Simulation summary

a Si dangling bond (backed by two O and one Si) with added OH near the interface of SiO2 on Si(001) (model 2), 0.9 Å into the amorphous SiO2 from interface 1 by DFT (r2SCAN) (remark: one site in one model; the defect moves or rebonds away from this site; the site was built around H, so may be tight; a lower structure may be missing; not checked against measurements) => ΔE_rxn for passivation against O2 and H2 molecules at a mid-gap E_F of Si (negative exothermic) -3.88 eV, passivation energy with H2O, releasing 1/2 H2 (negative if exothermic, Fermi level at Si midgap) -1.40 eV